Calculated properties

crystal & space group & theory & remark & result \\
\hline
Zn2HfPbO6 & R3 & PBEsol & - & E_form -1.9 eV per atom \\
Mg2CdSn3O6 (magnesium cadmium tin oxide) & Cm & PBEsol+D3 & doubtful: it includes the strain energy of another functional's geometry & E_form -1.7 eV per atom \\
Zr2CoSi3 (zirconium cobalt silicide) & P6_3/mmc & PBEsol & - & volume per atom 14 Å³ per atom \\
Al2SiO & I-42d & BEEF-vdW & - & volume per atom 16 Å³ per atom \\